Simulation summary

* monoclinic Y2TaNbO8 (C2, monoclinic), ε_[010] = +1.5%, uniaxial: HSE06@PBE calculated band gap 5.7 eV